Calculated properties

HSE06 on r²SCAN geometries predicts that an O atom (neighbours Ga at 1.84 Å (which has 4 O), In at 2.17 Å (6 O), In at 2.21 Å (4 O); 2.61 Å from the defect) at an O vacancy (charge +1; the missing O was bonded to 3 In and 1 Ga; nearest metals In at 2.0 Å, In at 2.1 Å, In at 2.4 Å, Ga at 2.4 Å and Ga at 2.9 Å) in amorphous form of InGaZnO₄ (remark: not checked against measurements; a learned potential made the glass; this form is never the stable one in HSE06) has a Fermi contact coupling A_iso of ¹⁷O of -57.5 MHz, an oxygen-17 principal hyperfine parameter A of smallest magnitude of -47.4 MHz, a ¹⁷O hyperfine tensor eigenvalue of second-largest magnitude of -47.6 MHz and a principal value of A(¹⁷O) with the largest magnitude of -77.5 MHz.
HSE predicts that a Ge dangling bond back-bonded to three Ge atoms near the SiO₂/Ge(001) interface (0.7 Å into the Ge from interface 1, total charge 0, reaction: Ge• + HF → Ge-F + H) (remark: one path at one site in one model; the released atom ends up bonded, not free; an end point may not be fully relaxed; not checked against measurements) has a forward reaction barrier of 1.86 eV, a reverse activation energy of 1.18 eV and a reaction energy, ΔE of 0.69 eV.
scalar-relativistic r²SCAN predicts that a single gas-phase pair of neutral Ga and Ba atoms (lowest electronic state found, the interaction energy over the bare nuclei's repulsion) (remark: not checked against measurements) has a screening function at r = 1.3 Å of 0.00300, a screening function at r = 1.4 Å of 0.00222, a screening function at r = 1.5 Å of 0.00164, a screening function at r = 1.6 Å of 0.00120, a screening function at r = 1.8 Å of 0.000623 and a screening function at r = 2 Å of 0.000297.
scalar-relativistic r²SCAN predicts that a single gas-phase pair of neutral N and V atoms (lowest electronic state found, positive if the V end is positive) has a dipole moment with the atoms 1.4 Å apart of 2.31 D.
ωB97M-V//r²SCAN+rVV10 predicts that the reaction Sn* + F* + Hhfac(g) → Sn(hfac)* + HF(g) at a top Sn atom (originally bonded to 6 F) on SnF₄ (001) (1.65 nm² cell) (remark: not checked against measurements) has a reaction energy of the ligand uptake step of -0.04 eV.
r²SCAN gives a C vacancy near the interface of SiO2 on 4H-SiC(11-20) (3.8 Å into the 4H-SiC from interface 2, at a site bonded to 4 Si) (remark: one site in one model; includes a wider rearrangement of the stack; the carrier is trapped on other atoms nearby; the same calculation in HSE06 missed its lab check) a defect effective U parameter centered on charge state -1 of -0.24 eV and a defect effective U parameter centered on charge state -2 of 1.17 eV.
ωB97M-V//ωB97X-D3(BJ) predicts that the gas-phase dissociation ZnEt2(PMe3) → ZnEt2 + PMe3 (remark: not checked against measurements) has a bond dissociation energy D_0 of 0.34 eV.
ωB97M-V//ωB97X-D3(BJ) gives the gas-phase dissociation InCl3(thf)⁻ (in loosely held pieces) → InCl2(thf)⁻ + Cl (thf: tetrahydrofuran) (remark: not checked against measurements) a reaction energy for dissociation at 0 K of 2.72 eV.
DD-PBE0 on HSE06 geometries gives Pt on Si's site next to interstitial C in diamond cubic Si [Fd-3m] (charge -1, spin 1/2, about Cs symmetry, nucleus: Si with 1 C at 1.87 Å, 3 Si at 2.30 to 2.51 Å and 1 Pt at 2.40 Å, 1.87 Å from the atom with the most spin, mean of 2 alike) (remark: the isotropic part lacks core polarization) an isotropic ²⁹Si hyperfine parameter A_iso of 21.9 MHz and an axial component b of the ²⁹Si hyperfine tensor (A∥ = a + 2b) of -0.49 MHz.
r²SCAN on r²SCAN+rVV10 geometries gives a Cl atom (bonded to Si) of intact adsorbed Si2Cl6 on clean TiN(100) (coverage 0.86 per nm²) (remark: partly dissociated, with a bond stretched by over 18%) a Q_Bader of Cl (ground state) of -0.73 e.
harmonic transition-state theory on r²SCAN+rVV10//rev-vdW-DF2 predicts that isomerization of the cyclic adsorbate cyclo[CH(O)CHCHCHCH]* to ring-opened CHCHCHCHCHO* on Ru(0001) (remark: the same calculation in rev-vdW-DF2 missed its lab check on barriers) has a log10(k1/s⁻¹), forward step, T = 200 °C of 7.0, a log10(k1/s⁻¹), forward step, T = 300 °C of 8.0, a log10(k1/s⁻¹), forward step, T = 400 °C of 8.8 and a 300 °C reverse rate constant, log10(k/s⁻¹) of 1.2.
r²SCAN predicts that the complex of H with a Ge dangling bond (three Ge neighbors) in the vicinity of the Ge(001)/Al₂O₃ interface (0.5 Å into the Ge from interface 2, the lower (001) face of Ge against Al2O3) (remark: one site in one model; a lower structure may be missing; not checked against measurements) has a passivation reaction energy referenced to molecular H₂ (EF at Ge mid-gap, negative = exothermic) of -0.41 eV.
r²SCAN on HSE06 geometries predicts that a phosphorus-on-silicon substitution next to a vacancy on the nitrogen sublattice (P_Si–V_N) in β-silicon nitride (charge +1, spin 1/2, on the N site with 3 Si at a mean 1.74 Å, about C1 symmetry, nucleus: N with 1 P at 1.68 Å and 2 Si at 1.76 to 1.77 Å, 1.68 Å from the atom with the most spin) (remark: this charge is never the stable one; in a test radical the isotropic part was over 25% off the all-electron value) has a ¹⁴N isotropic hyperfine coupling constant of 13.2 MHz and a ¹⁴N dipolar HFCC A_dip (A∥ = A_iso + 2A_dip) of 4.24 MHz.
PBEsol on r²SCAN+rVV10 geometries gives an unsupported (0001) slab of corundum-type α-Ga₂O₃ (space group R-3c) containing 6 cation layers (indexed on a 5.0 × 5.0 × 13.4 Å cell, with 1 HF taken up on each face per 22 Å² cell) (remark: not checked against measurements) a surface formation energy (mean of both faces, relative to the crystal and free HF at 0 K) of 0.12 J/m^2, an energy relative to the bulk β (C2/m) phase and free HF at 0 K of 51.7 meV per cation, an energy of the crystal that it was cut from relative to the bulk β (C2/m) phase of 24.7 meV per cation and a mean HF uptake energy per molecule, relative to the adsorbate-free film (negative if downhill) of -1.331 eV.
RPBE predicts that interstitial N at the Σ9 (114)[1-10] symmetric tilt grain boundary in bcc Mo (one N atom per 0.21 nm² of boundary, pulled along its normal at 0 K with the lateral lattice held, 36-site bicrystal 4.5 Å across at its narrowest with boundaries 14 Å apart) (remark: not checked against measurements; usually a few % past an instability) has an ideal tensile strength (ITS, max. normal stress) of 26.2 GPa.
GGA-PBEsol gives Gd-doped wurtzite GaN with Gd on 4.17% of cation sites (stress-free, one quasi-random Ga46Gd2N48 cell, uniform polarization reversal through the layered hexagonal structure) (remark: the same calculation in r2SCAN+rVV10 missed its lab check; real films switch at far lower fields) an intrinsic coercive field from the maximum slope of the switching path, forward of 37.3 MV/cm and an ideal coercive field from the steepest point of the switching energy profile, backward of 37.4 MV/cm.